Simulation summary

Calculations on Sc2Al2SiC3O2 (P3m1) with DFT (r2SCAN) yield an E_f of -1.52 eV atom⁻¹. With DFT-PBEsol, we obtain for ThSbTe (P4/nmm) a phonon contribution to the resistivity at T = 300 K along the best-conducting axis of 14.69 μΩ-cm, a maximum-to-minimum directional resistivity ratio of 13.57, a ρ_ph(77 K) from Ziman's resistivity formula of 4.22 μΩ-cm, a phonon-limited (1/ρ)(dρ/dT) at T = 300 K of 0.35 % per K, a Drude transport lifetime τ_tr at T = 300 K of 12.8 fs and a plasma frequency (PBEsol) of 4.24 eV. With hybrid DFT (HSE06), we obtain for HB4O5F3 (P21) a calculated direct gap E_g^dir of 10.11 eV. With DFT (r2SCAN), we obtain for Nb2WHTe6 (Cm) an E_hull (compound itself excluded from the hull) of 13 meV atom⁻¹.